compound  space group  theory  remark  density of electronic states g(E) within roughly 0.2 eV on either side of the Fermi level [states/eV per atom]
Ca2Ni3Pt  R-3m, no. 166  vdW-DF-cx  -  0.864
AlCa4Ni4  C2/m, no. 12  hybrid DFT (HSE06)  doubtful  0.370